DFT results

Calculations on the reaction Ru(tmm)(CO)3 → C7H5O3Ru* + H* (by C-H scission; Ru(tmm)(CO)3 = tricarbonyl(trimethylenemethane)ruthenium) at a full inhibitor layer of ethanol (bound by EtOH → C2H5O* + ½ H2; 5.7 per nm²), less one molecule per cell, on bare Ru(0001) (1.57 nm² cell) with r²SCAN+rVV10 (remark: not checked against measurements; no path to this product was searched; the inhibitors move aside, over an unknown barrier) yield a reaction energy from the separated reactants to the adsorbed products of -2.57 eV.
Calculations on the reaction MoH2(EtCp)* → MoH2* + (EtCp)* on Mo(110) with r²SCAN+rVV10//rev-vdW-DF2 (remark: this method puts whole depositions too far uphill) yield a reaction energy at infinite separation of the adsorbed species of 0.16 eV.